F on O's site in amorphous InGaZnO4 (cooled at 3 K/ps), at an O site originally bonded to Ga at 1.87 Å, Zn at 2.06 Å, In at 2.12 Å by HSE06 (relaxed in HSE06) (remark: a learned potential made the glass; not checked against measurements; one site in one model; includes a lasting rearrangement of the glass) → Fermi level, counted upwards from the conduction band minimum, at which the ion takes two electrons and parts into a neutral O vacancy and a distant ion (charge +1) 0.47 eV
F on O's site in amorphous In-Ga oxide (In:Ga = 1:5), at an O site originally bonded to Ga at 1.84 Å, Ga at 1.90 Å, Ga at 1.98 Å by HSE06 (remark: a learned potential made the glass; not checked against measurements; one site in one model) → Fermi level, counted upwards from the conduction band minimum, at which the ion takes two electrons and parts into a neutral O vacancy and a distant ion (charge +1) 0.47 eV
O-site Cl in amorphous Ga-Zn mixed oxide ([Ga]:[Zn] = 1:1), O site, first coordination shell in the undefected structure: 2 Ga (1.83, 1.84 Å) + 1 Zn (1.98 Å) by HSE06 (relaxed in HSE06) (remark: a learned potential made the glass; not checked against measurements; one site in one model; includes a lasting rearrangement of the glass) → Fermi level, counted upwards from the conduction band minimum, at which the ion takes two electrons and parts into a neutral O vacancy and a distant ion (charge +1) -0.05 eV
O-site Cl in amorphous In-Zn mixed oxide ([In]:[Zn] = 2:1), at an O position whose bonds to In were 2.07, 2.15, 2.23 and 2.52 Å long before the defect was created by HSE06 (relaxed in HSE06) (remark: a learned potential made the glass; not checked against measurements; one site in one model; includes a lasting rearrangement of the glass) → Fermi level, counted upwards from the conduction band minimum, at which the ion takes two electrons and parts into a neutral O vacancy and a distant ion (charge +1) 0.64 eV